{"compound": "monoclinic In4BaSe7", "space_group": "Pc", "method": "HSEsol", "net magnetic moment μ [Bohr magnetons per atom]": 0.0}
{"compound": "NdDyBiO4Br", "space_group": "P4mm", "method": "DFT-r2SCAN", "remark": "4f moments left out", "net magnetic moment μ [Bohr magnetons per atom]": 0.0}
{"compound": "orthorhombic TiFe2O5", "space_group": "Cmcm", "method": "r2SCAN+U", "net magnetic moment μ [Bohr magnetons per atom]": 0.0}
{"compound": "rhombohedral Sb2OTe2", "space_group": "R-3m", "method": "r2SCAN+D4", "net magnetic moment μ [Bohr magnetons per atom]": 0.0}
{"compound": "OsSn2", "space_group": "Cmce", "method": "DFT-r2SCAN", "net magnetic moment μ [Bohr magnetons per atom]": 0.0}
{"compound": "orthorhombic PtNiCo", "space_group": "Ama2", "method": "DFT-r2SCAN", "net magnetic moment μ [Bohr magnetons per atom]": 1.1}
{"compound": "monoclinic GaZnLiGeP2S2", "space_group": "P2", "method": "DFT-HSE06", "net magnetic moment μ [Bohr magnetons per atom]": 0.0}
{"compound": "Os3B", "space_group": "R-3c", "method": "DFT-r2SCAN", "net magnetic moment μ [Bohr magnetons per atom]": 0.0}
{"compound": "monoclinic Ti2Cu3LiO6", "space_group": "C2/m", "method": "r2SCAN+U", "net magnetic moment μ [Bohr magnetons per atom]": 0.0}
{"compound": "monoclinic ordered Mg0.125Zn0.875O", "space_group": "Cm", "method": "DFT-r2SCAN", "net magnetic moment μ [Bohr magnetons per atom]": 0.0}
{"compound": "BaWO3F2", "space_group": "Ama2", "method": "DFT-HSE06", "net magnetic moment μ [Bohr magnetons per atom]": 0.0}
{"compound": "monoclinic PdNi3Si4", "space_group": "P21/m", "method": "DFT-r2SCAN", "net magnetic moment μ [Bohr magnetons per atom]": 0.0}
{"compound": "orthorhombic Ga2LiPS2", "space_group": "Cmc21", "method": "r2SCANh", "net magnetic moment μ [Bohr magnetons per atom]": 0.0}
{"compound": "monoclinic FeCaF5", "space_group": "P21/c", "method": "r2SCAN+U", "net magnetic moment μ [Bohr magnetons per atom]": 0.0}
{"compound": "trigonal Nb8Zr", "space_group": "P-31m", "method": "DFT-r2SCAN", "net magnetic moment μ [Bohr magnetons per atom]": 0.0}
{"compound": "orthorhombic Na2S3", "space_group": "Cmcm", "method": "r2SCAN+rVV10", "net magnetic moment μ [Bohr magnetons per atom]": 0.0}
{"compound": "SnGe5Si4", "space_group": "P21", "method": "DFT-HSE06", "net magnetic moment μ [Bohr magnetons per atom]": 0.0}
{"compound": "orthorhombic NbY3O7", "space_group": "C2221", "method": "DFT-HSE06", "net magnetic moment μ [Bohr magnetons per atom]": 0.0}
{"compound": "monoclinic CoMnGe2", "space_group": "P21", "method": "DFT-r2SCAN", "net magnetic moment μ [Bohr magnetons per atom]": 0.0}
{"compound": "monoclinic Mn2Li2N3", "space_group": "C2/m", "method": "DFT-r2SCAN", "net magnetic moment μ [Bohr magnetons per atom]": 0.0}
{"compound": "cubic Ru2SrH6", "space_group": "Fd-3m", "method": "DFT-HSE06", "net magnetic moment μ [Bohr magnetons per atom]": 0.0}
{"compound": "orthorhombic Be5Ge2N6", "space_group": "P21212", "method": "DFT-HSE06", "net magnetic moment μ [Bohr magnetons per atom]": 0.0}
{"compound": "tetragonal AlZn2BiAg2Te2O12", "space_group": "I41/acd", "method": "DFT-r2SCAN", "net magnetic moment μ [Bohr magnetons per atom]": 0.0}
{"compound": "orthorhombic MgYCsS3", "space_group": "Cmcm", "method": "r2SCAN+rVV10", "net magnetic moment μ [Bohr magnetons per atom]": 0.0}
{"compound": "Ca3ReN3", "space_group": "P63/m", "method": "DFT-r2SCAN", "remark": "the magnetic order is undecided", "net magnetic moment μ [Bohr magnetons per atom]": 0.3}
{"compound": "triclinic BaGeO3", "space_group": "P-1", "method": "DFT-r2SCAN", "net magnetic moment μ [Bohr magnetons per atom]": 0.0}
{"compound": "rhombohedral Al7CuLiO14H5", "space_group": "R3m", "method": "DFT-r2SCAN", "net magnetic moment μ [Bohr magnetons per atom]": 0.0}
{"compound": "monoclinic Hf3Sb2O9", "space_group": "C2", "method": "DFT-r2SCAN", "net magnetic moment μ [Bohr magnetons per atom]": 0.0}
{"compound": "Ge3As4", "space_group": "I-42m", "method": "DFT-r2SCAN", "net magnetic moment μ [Bohr magnetons per atom]": 0.0}
{"compound": "orthorhombic PtLi2H3", "space_group": "Immm", "method": "DFT-r2SCAN", "net magnetic moment μ [Bohr magnetons per atom]": 0.0}
{"compound": "hexagonal AlScDy3S7", "space_group": "P63", "method": "r2SCAN+rVV10", "remark": "4f moments left out", "net magnetic moment μ [Bohr magnetons per atom]": 0.0}
{"compound": "Mg4SnW2O12", "space_group": "R-3", "method": "DFT-r2SCAN", "net magnetic moment μ [Bohr magnetons per atom]": 0.0}